According to r2SCAN+rVV10, Zr2AuSb4 [P-4m2] (no spin) has a density of 8.62 g/cm³, a cohesive energy of 4.31 eV/atom and a states at Fermi level of 0.354 per eV per atom. According to r2SCAN+rVV10, AgHg24Zn7Se32 [I-42m] has a bulk modulus of 56 GPa.